Calculated properties

| Crystal | Symmetry | System | Theory | Remark | Result |
|---|---|---|---|---|---|
| L12 PtNi3 | Pm-3m | (311) surface, 5.4 Å film | HISS | doubtful: it includes the strain energy of another functional's geometry | surface energy σ 1.47 J/m² |
| Mg2GeO4 | I4_1/amd, tetragonal | point defect Ti_Mg, 1/8 substitution | DFT-HSE06 | doubtful: it includes the strain energy of another functional's geometry | substitution energy 1.31 eV |
| Gd2Ir2O7 | Fd-3m | neutral O interstitial, 44-atom cell | DFT-r2SCAN | - | density of electronic states g(E) within roughly 0.4 eV on either side of the Fermi level 0.296 states/eV per atom; spin polarisation in the vicinity of the Fermi level -19.54 %; net spin magnetization integrated over the cell 61.86 μB; maximum local spin moment 6.918 μB |
| BiSb3SeTe5 | - | 2D slab | DFT-PBEsol | doubtful | ionization potential (IP) 5.01 eV |